ScAgCs2Cl6 (space group No. 225) was studied in PBE0, where its computed minimum direct band gap equals 5.666 eV.

Within LDA, CdCuS2 (space group No. 115) (external pressure of 2 GPa) is found to have a computed VBM–CBM gap of 0.00 eV.